- Ti-for-In substitution in the near-interface region of an a-Al2O3/bixbyite In2O3(001) stack, at a depth of 3.7 Å from interface 1 in bixbyite In2O3: r2SCAN meta-GGA (remark: one site in one model; shallow levels aren't counted) equilibrium charge state at any Fermi energy within the band gap of bixbyite-phase In2O3 1 e